Task: estimate the vdW-DF-C09 result for LaAg3AuSi2 [Amm2, orthorhombic] (remark: doubtful: it includes the strain energy of another functional's geometry).
Answer: formation energy -0.4 eV/atom

Task: estimate the MACE-MPA-0 (machine-learned potential) result for ordered In0.5Al0.5BAs2 [I-42m, tetragonal].
Answer: Voigt–Reuss–Hill shear modulus 30.35 GPa, Young's modulus E in the Hill approximation 80.33 GPa, elastic stiffness c11 95.60 GPa, elastic stiffness c12 56.00 GPa, elastic stiffness c13 65.59 GPa and elastic stiffness c33 128.5 GPa

Task: estimate the DFT (r2SCAN) result for HfTi3CrC5 [R3m, rhombohedral] (-1.5% equibiaxial strain in (0001)).
Answer: DOS within ~0.2 eV of EF 0.269 states/eV per atom, strain-induced change in total energy 8.399 meV atom⁻¹ and avg. in-plane stress (+ = tension) -8.702 GPa

Task: estimate the r²SCAN+D3(BJ) result for ordered PtS1.25Te0.75 [Pm, monoclinic].
Answer: formation energy -0.4 eV/atom

Task: estimate the DFT (LDA) result for Li2CN2 [I4/mmm].
Answer: frequency of the lowest Γ-point optical mode (negative values denote imaginary frequencies) 294.6 1/cm, mean high-frequency relative permittivity 2.835, zero-frequency electronic refractive index (directional average) 1.684 and linear birefringence (e-ray index minus o-ray index) 0.462

Q: What does DFT (LDA) give for KMn2F7 [Cmmm, orthorhombic] (remark: doubtful: it includes the strain energy of another functional's geometry)?
A: The formation energy is -2.8 eV/atom.

Task: estimate the mBEEF result for Ce2Pd4CuGa3 [P-4m2, tetragonal].
Answer: DOS within ~0.2 eV of EF 0.683 states/eV per atom, spin polarisation near the Fermi level 32.21 % and maximum spin magnetic moment on a single atom 0.951 μB

Q: What does rev-vdW-DF2 give for Hf2ZrSnS8 [P1, triclinic]?
A: The cell volume per atom is 23 Å3/atom.

Task: estimate the HISS result for Hf5Cd4Al [P4/mmm, tetragonal] (+1.5% equibiaxial strain in (001)).
Answer: computed band gap Eg 0.0 eV

Task: estimate the MS1 result for ordered In0.6Ga0.4P [P4/mmm, tetragonal].
Answer: 589 nm reflectivity 57.14 %, RI at 589 nm 3.821, optical constant k at λ = 589 nm 3.524, RI at 193 nm 0.754 and optical constant k at λ = 193 nm 2.364

Q: What does r²SCAN+SOC give for Hf2TaC2N [Imm2, orthorhombic]?
A: The cell volume per atom is 12 Å3/atom.

Task: estimate the DFT (PBEsol) result for BaSrNiSbO6 [F-43m] (-2% biaxial strain in the (001) plane).
Answer: cell volume per atom 12 Å3/atom